Simulation summary

At the DFT (r2SCAN) level, TiNbRu4Al2 (R-3m) (+1% biaxial strain in the (0001) plane, other dimensions held) shows a nearest-neighbor distance averaged over all atoms of 2.625 Å, a minimum first-shell coordination distance d_min of Nb of 2.646 Å and a maximum distance from Nb to its first-shell neighbors of 2.667 Å.